Calculated properties

Ti2Pt3 (space group Cmcm)
functional: EAM (force field)
isotropic shear modulus μ (Hill approximation): 41.12 GPa
E_VRH: 115.1 GPa
νH: 0.399
longitudinal wave speed cL in a polycrystal: 4.157 km/s
shear sound speed (polycrystalline): 1.703 km/s
Debye characteristic temperature from elastic data: 228.0 K

Co2Ga2Ge (space group P-3m1)
functional: BLYP
mean density of states in a window of roughly ±0.2 eV centred on EF: 0.646 states/eV per atom

Ti2NiZn5 (space group I4/mmm), +1% biaxial strain in the (110) plane
functional: r²SCAN
out-of-plane strain ε⊥ for the (110) orientation: -1.319 %

FeGe2F6 (space group P-1), biaxial ε∥ = -1%, (001) plane
functional: r2SCAN+rVV10
magnetic moment: 0.44 μB/atom

In5GaAs3Sb3 (space group Pmm2), biaxial ε∥ = -0.75%, (100) plane
functional: PET-OMat-S (machine-learned potential)
strain energy: 0.935 meV atom⁻¹
average of the two in-plane principal stresses (tension taken as positive): -0.630 GPa

WMo3S2Te6 (space group Imm2), biaxial ε∥ = +0.5%, (010) plane
functional: r2SCAN+rVV10
strain energy: 0.587 meV atom⁻¹
average of the two in-plane principal stresses (tension taken as positive): 0.874 GPa

AuHgS (space group Cmcm)
functional: r²SCAN
mean density of states in a window of roughly ±0.2 eV centred on EF: 0.522 states/eV per atom

antimony oxybromide (space group P4/nmm), biaxial ε∥ = +1.5%, (001) plane
functional: GGA-PBEsol
computed band gap: 1.38 eV

Fe6O (space group P-31m)
functional: HSE
mean density of states in a window of roughly ±0.2 eV centred on EF: 0.346 states/eV per atom
DOS spin polarization near EF: -53.96 %
largest on-site spin moment: 3.111 μB

In2Ga2B4AsP7 (space group P1), P1 ordering, 26% unlike pairs
functional: GGA-PBEsol
remark: doubtful: a label or description may not fit the structure that was computed
computed band gap: 0.18 eV

UPdSb (space group P63/mmc)
functional: HSE
remark: doubtful: this method may have relaxed the cell to another structure than the given one
mean density of states in a window of roughly ±0.2 eV centred on EF: 0.576 states/eV per atom

Sc5GeS4 (space group I4/m)
functional: r2SCAN-L
remark: doubtful: it includes the strain energy of another functional's geometry
heat of formation: -1.83 eV/atom

Ni5Mn3 (space group I4/mmm)
functional: PBEsol+DMFT
maximum long-time d-shell magnetic moment in the paramagnetic phase: 3.565 μB
largest instantaneous d-electron local moment: 3.712 μB

Ga2Al5Sb7 (space group R3m)
functional: mBEEF
computed band gap: 0.90 eV

MgGe2 (space group I4/mmm)
functional: r²SCAN
bulk modulus B0: 57 GPa

In3GaAl3P7 (space group R3m), biaxial ε∥ = +2%, (0001) plane
functional: MACE-MPA-0 (machine-learned potential)
strain energy: 9.238 meV atom⁻¹
average of the two in-plane principal stresses (tension taken as positive): 3.112 GPa

Ti2Cr (space group I4/mmm)
functional: DFT-LDA
heat of formation: 0.04 eV/atom

CdIn2HfO6 (space group P-6m2)
functional: DFT-LDA
V/N: 13.2 Å3/atom

Pt6AlIn (space group I4/mmm)
functional: HSE
mean density of states in a window of roughly ±0.4 eV centred on EF: 0.517 states/eV per atom

beryllium nitride (space group P63/mmc)
functional: HSE06+BSE
index of refraction at 589 nm (excitons included): 2.215

CrV2MoN4 (space group P-3m1), P-3m1 ordering, 18% unlike pairs
functional: SevenNet-l3i5 (machine-learned potential)
V/N: 9.2 Å3/atom

Ti4N3SO (space group Cm), biaxial ε∥ = +0.8%, (001) plane
functional: r²SCAN
V/N: 12.0 Å3/atom

PuGa2 (space group P6/mmm)
functional: GGA-PBEsol
average band velocity magnitude at EF: 1.391 10⁵ m/s
DOS spin polarization near EF: 69.48 %
largest on-site spin moment: 5.007 μB

TiNbGe2Si2 (space group F222)
functional: GGA-PBEsol
remark: without LO-TO splitting
maximum zone-center phonon frequency (no LO-TO splitting): 375 cm^-1

Al2SSeTe (space group P1), P1 order with 62% unlike pairs
functional: GGA-PBEsol
remark: doubtful: it relaxed to a cell whose proportions differ from the given one's by over 8%
static dielectric constant: 9.6

Rh4NiCu5 (space group P3m1), biaxial ε∥ = +1%, (0001) plane
functional: GGA-PBEsol
V/N: 12.5 Å3/atom

Al5NPAs3 (space group R3m), at 6 GPa
functional: HSE
computed band gap: 0.71 eV

Sc5Ga3N8 (space group Cmm2)
functional: DSH
computed minimum direct band gap: 2.400 eV

triclinic tetrathiafulvalene (C6H4S4), P = 1.5 GPa
functional: MGGAC
remark: doubtful
electron effective mass m*: 2.26 m_e

Cr8Co (space group I4/mmm), biaxial ε∥ = +3%, (001) plane
functional: GGA-PBEsol
magnetic moment: 0.27 μB/atom

NiPbCl6 (space group R-3)
functional: optB88-vdW
V/N: 24.2 Å3/atom

SiSSe (space group P21/c), +2% uniaxial strain along [001]
functional: LC-ωPBE
absorption edge at α = 10 μm⁻¹: 9.180 eV
optical reflectivity at a wavelength of 589 nm: 9.048 %
refractive index at 589 nm: 1.860
imaginary refractive index (589 nm): 0.000
refractive index at 193 nm: 2.056
imaginary refractive index (193 nm): 0.000